Simulation summary

Compound; Space group; Theory; Result
SnCsClBr2; #123; r2SCAN meta-GGA; electron effective mass m* 0.13 mₑ
intermetallic MnCuCdIn; #99; r2SCAN meta-GGA; net magnetic moment μ 0.90 μ_B/atom